[GGA-PBEsol] Nb_2 supported on Si(100)(2×1)-H, two H per dimer (one on each dimer atom), lowest-energy configuration found, surface reaction allowed (remark: the same calculation in r2SCAN+rVV10 missed its lab check; an atom lies within the surface; the lowest form lies wholly beneath the top layer; it reacts with the surface, and a lower structure may well be missing): binding energy per atom against isolated adatoms (positive if bound) = 0.53 eV, energy per atom relative to the bulk metal = 1.78 eV